With LDA, we obtain for a (100)-oriented tetragonal In2AlAs3 surface (space group I-4m2) (6.3 Å thick film) an ionization energy of 5.21 eV.
With PET-MAD-S 1.6 (machine-learned potential), we obtain for monoclinic BiSb (space group P2/c) a volume of 34.3 Å³/atom.
Calculations on Ga substituting for Sn in AgSn2 (space group Fm-3m) (1 in 16) with rev-vdW-DF2 (remark: doubtful) yield a density of states within about 0.4 eV of the Fermi level of 0.478 states/eV per atom.
Calculations on a (100)-oriented tetragonal AlB2N3 surface (space group I-4m2) (6.8 Å thick film) with WC yield a theoretical smallest direct gap of 1.419 eV.
Calculations on orthorhombic Ca4BiSbO (space group Cmcm) with PBE0@PBE yield a theoretical band gap of 2.31 eV.
Calculations on the (010) surface of GeSiN2O (space group Cc) (5.6 Å film) with PBE (remark: doubtful: it includes the strain energy of another functional's geometry) yield a surface energy of 1.75 J/m2.
Calculations on a (100)-oriented β-Ga2O3 surface (17.9 Å thick film) with PBE0@PBE yield a theoretical band gap of 4.73 eV. In experiments on bulk Ga2O3 (β, C2/m), the optical gap is 4.7 eV (single crystal, (100) face, UV transmission).
With PBEsol, we obtain for a (001)-oriented monoclinic ordered Sn0.25Ge0.75 surface (space group C2/m) (14.3 Å layer with hydrogen surface passivation) a theoretical band gap of 0.18 eV.
With PET-OMat-S (machine-learned potential), we obtain for a (110)-oriented cubic In surface (space group Im-3m) (15.8 Å thick film) a surface energy of 0.26 J/m2. In experiments on In (I4/mmm), the mean surface energy is 0.63 J/m² (generally measured just below the melting point).
With PBE+D3, we obtain for an atomically thin sheet of rhombohedral TlGaSeTe (space group R3m) (4 ML) (remark: doubtful) a work function of 4.81 eV.
With r2SCAN, we obtain for the Zr_Ti defect in tetragonal TiWCo6 (space group P4/mmm) (1 out of 4) a density of states within about 0.4 eV of the Fermi level of 0.840 states/eV per atom.
With WC, we obtain for a (11-20)-oriented rhombohedral Li2TaNbO6 surface (space group R-3) (5.2 Å thick film) (remark: doubtful: the cells may differ in a second way, such as a distortion that only some of them made, so their differences needn't come from the stated change) an electron affinity of 3.10 eV.
Calculations on a (110)-oriented cubic Fe surface (space group Fm-3m) (8.4 Å thick film) with revPBE (remark: doubtful) yield a work function of 4.30 eV. In the lab, Fe (phase not stated) shows a work function of 4.5 eV (single crystal, (110) face, stepped surface).
With SCAN, we obtain for PtBiTe (space group P213) a density of states within about 0.4 eV of the Fermi level of 0.444 states/eV per atom.
Calculations on In3NPAs (space group Cm) with PBE yield a bulk modulus of 67 GPa.
With r2SCAN, we obtain for the Se_Sn^0 defect (next to 3 S and 3 Se) in monoclinic ordered SnSe1.25S0.75 (space group Cm) (24-atom supercell) a theoretical widest gap near the Fermi level of 0.723 eV and a theoretical gap between filled and empty levels of 0.723 eV.
Calculations on the V_O^0 defect (next to 2 Hf and 1 Zr) in orthorhombic ordered Hf0.5Zr0.5O2 (space group Cmmm) (24-atom cell, μ_i = μ_i(pure element)) with RPBE (remark: doubtful: it includes the strain energy of another functional's geometry) yield a defect formation energy of 6.45 eV.
Calculations on a sheet of β-GaSe (space group P63/mmc) (1 layer) with PBE+D3 yield an electron affinity of 3.83 eV. As measured, GaSe (phase not stated) has an electron affinity of 3.35 eV.
With PBEsol, we obtain for monoclinic Fe3Co3Pd2PtNi3 (space group Pm) a density of 10.87 g/cm³, a mean distance to the nearest neighbour of 2.474 Å, a lattice constant a of 6.933 Å, a lattice constant b of 2.608 Å, a lattice constant c of 8.574 Å and a β of the conventional cell of 113.8 °.
With PBEsol, we obtain for monoclinic AlBN2 (space group Pm) a lattice constant a of 3.128 Å, a lattice constant b of 2.783 Å and a lattice constant c of 4.418 Å.
With r2SCAN, we obtain for a (001)-oriented orthorhombic MoFe2B4 surface (space group Immm) (12.5 Å thick film) (remark: doubtful) a work function of 4.37 eV.
Calculations on rhombohedral Ta3Nb3CP5 (space group R32) with PET-OMat-S (machine-learned potential) (remark: doubtful: the cell and its end members may not have kept one structure) yield an energy of mixing from TaNbC2 and TaNbP2 in the P-6m2 structure of 29.35 meV/atom.
With rev-vdW-DF2, we obtain for the V_Se^0 defect (site 4 of 4) in orthorhombic TaNbW2Se8 (space group Pmm2) (24-atom supercell) a mean outward shift of the defect site's first shell of neighbours of -0.066 Å and a largest shift of a host atom of 0.084 Å.
With PBEsol, we obtain for cubic MgCdIn4O8 (space group F-43m) an energy of formation of -1.74 eV/atom.
With AM05, we obtain for the F_O defect in karelianite (V2O3) (1 out of 24) a density of states within about 0.4 eV of the Fermi level of 0.567 states/eV per atom, a spin polarisation near the Fermi level of 17.35 %, a net spin moment of the cell of 17.35 μB and a largest spin moment on one atom of 1.215 μB.
With r2SCAN, we obtain for a (010)-oriented orthorhombic TaW6 surface (space group Fmmm) (4.5 Å thick film) (remark: doubtful) a density of states within about 0.2 eV of the Fermi level of 1.023 states/eV per atom.
With HSE06@PBE, we obtain for the N_O defect (site 2 of 3) in monoclinic HfSi3O8 (space group C2/m) (6.25% N doping) a theoretical widest gap near the Fermi level of 2.822 eV, a theoretical gap between filled and empty levels of 2.559 eV, a net spin moment of the cell of 1 μB and a largest spin moment on one atom of 0.265 μB.
Calculations on a (110)-oriented NaTl-type LiAl surface (8.9 Å thick film) with PBEsol yield a mean distance to the nearest neighbour of 2.707 Å, a distance between the film's outermost nuclei of 7.118 Å and a shortest distance between two atoms of 2.663 Å.
Calculations on tetragonal Na2FeCdAs2 (space group P-4m2) with PBEsol yield a density of states within about 0.2 eV of the Fermi level of 0.744 states/eV per atom, a spin polarisation near the Fermi level of -66.41 % and a largest spin moment on one atom of 2.939 μB.
Calculations on B substituting for Si in MgHfSi2O7 (space group C2) (1 in 6) with PBE yield a lattice constant a of 6.513 Å, a lattice constant b of 8.499 Å, a lattice constant c of 4.725 Å, a mean distance from the doped site to its 4 nearest neighbours of 1.488 Å and a change in volume per atom of -1.869 %.
Calculations on the Sn_Si defect (10-fold site) in rhombohedral CoNiSi4 (space group R-3m) (25% Sn doping) with rSCAN yield a density of states within about 0.4 eV of the Fermi level of 0.246 states/eV per atom.
Calculations on a (100)-oriented MnP-type NiSi surface (space group Pnma) (10.2 Å thick film) with revPBE yield a work function of 4.56 eV. Experimentally, NiSi (Pnma) has a work function of 4.82 eV.